Calculations on the gas-phase reaction Al(CH3CH(CH2)CH3)Cl2 → AlHCl2 + CH3C(CH2)CH3 with r²SCAN-D4//PBE0-D3(BJ) (remark: the same calculation in ωB97M-V missed its lab check on main-group barriers; the saddle lies below the separated products) yield an Eyring activation enthalpy at 298 K (single step) of 99.8 kJ mol⁻¹.

Calculations on an O atom (bonded to 1 In and 3 Zn; 3.85 Å from the defect) at interstitial H (charge +1; as a hydroxyl; nearest metals Ga at 2.4 Å, Ga at 2.5 Å, In at 2.7 Å, Ga at 2.8 Å and In at 3.5 Å) in amorphous InGaZnO4 of low density (5.53 g/cm³) with LAK on r²SCAN geometries (remark: such values missed their lab check; a learned potential made the glass) yield a ¹⁷O quadrupolar coupling constant C_Q of -2.18 MHz.

With PBE0-D3(BJ)//ωB97X-D3(BJ), we obtain for ion-pair production in the gas phase (e + MoO2(NH2) → MoO(NH2)⁺ + O⁻ + e) (remark: not checked against measurements) a thermochemical threshold at 0 K of 12.65 eV.

With GGA-PBEsol, we obtain for the band of the symmetric C-H stretch of CH3 bonded to O (one mode per cell) at the reacting site before the step OMe* + H* → MeOH (earlier: MeOH dissociates at a bond to H) on pristine Ru(0001) (computational cell 1.0 nm² in area) a mean length of the bonds involved in the stretch of 1.103 angstrom.

With a collision-limit estimate on ωB97M-V//PBE0-D3(BJ), we obtain for the gas-phase reaction Y(SiH3)3 → Y(SiH3)2 + SiH3 (remark: not checked against measurements) an upper-bound log10 k(p→∞) at 200 °C, with k in s⁻¹ of -9.9, an upper-bound log10 k(p→∞) at 300 °C, with k in s⁻¹ of -5.3 and an upper-bound log10 k(p→∞) at 400 °C, with k in s⁻¹ of -2.0.

Calculations on the reaction O-[C3H9Si]* + Mo(NMe2)4 → O-Mo(NMe2)3* + [C3H9Si]NMe2 (Mo(NMe2)4 = tetrakis(dimethylamido)molybdenum) at a full inhibitor layer of (dimethylamino)trimethylsilane (bound by SiMe3(NMe2) + H* → SiC3H9* + C2H7N; 2.7 per nm²), less one molecule per cell, on amorphous Al2O3 with 7.2 OH per nm² (1.11 nm² cell) with rev-vdW-DF2//r²SCAN+rVV10 (remark: not checked against measurements; one patch of a glass that a learned potential made; the slab has a lower form) yield a reaction energy from the separated reactants to the adsorbed products of 0.08 eV.

Calculations on gaseous InClBr2⁻ (doublet, anion of: dibromochloroindium) with ωB97X-D3(BJ) yield a zero-point energy of 0.058 eV.

With PBE0-D3(BJ), we obtain for the gas-phase reaction ZnMe(nBu) → ZnMe + nBu a Zn-C internuclear distance to the outgoing ligand in the undissociated reactant of 1.942 angstrom, an overall Wiberg-Mayer bond order between the leaving ligand and the rest of the complex of 0.55, a relaxed force constant of the bond that breaks of 216 N/m, a Bader charge of the leaving ligand in the reactant of -0.39 e and a vertical electronic dissociation energy (unrelaxed fragments) of 326 kJ mol⁻¹.

With HSE06-D3(BJ)//r²SCAN+rVV10, we obtain for the reaction C4H12NOSi* + H* → C4H13NOSi at a full inhibitor layer of bis(dimethylamino)dimethylsilane (bound by SiMe2(NMe2)2 + H* → SiC4H12N* + C2H7N; 2.0 per nm²) on β-Si3N4(0001) with 6.0 OH and 6.0 NH per nm² (1.50 nm² cell) (remark: r2SCAN+rVV10 missed its lab check on layers' densities and losses; the products lie above the transition state; the slab has a lower form) an activation energy (E_act) of 2.68 eV.

With scalar-relativistic r²SCAN, we obtain for an isolated pair of neutral Sb and Te atoms (lowest electronic state found) a highest occupied orbital eigenvalue εH at 1.4 Å of -2.96 eV, a highest occupied orbital eigenvalue εH at 1.5 Å of -3.10 eV, a highest occupied orbital eigenvalue εH at 1.6 Å of -3.23 eV, a highest occupied orbital eigenvalue εH at 1.8 Å of -3.51 eV, a highest occupied orbital eigenvalue εH at 2 Å of -3.83 eV and a highest occupied orbital eigenvalue εH at 2.2 Å of -4.17 eV.

Calculations on the gas-phase reaction TiOBr2⁻ → TiOBr⁻ + Br with ωB97M-V//ωB97X-D3(BJ) (remark: not checked against measurements) yield a reaction energy for dissociation at 0 K of 4.92 eV.

With CCSD(T)//ωB97X-D3(BJ), we obtain for the gas-phase dissociation COI2 → CI2 + O (remark: not checked against measurements) a bond cleavage energy at 0 K of 7.22 eV.